Calculated properties

PBEsol gives BeZn3S4 (R3m) (remark: without LO-TO splitting) a highest zone-center phonon frequency of 592 cm-1.

MS-B86bl gives Hf₂PtSe₆ (No. 148) a calculated smallest direct gap of 1.274 eV.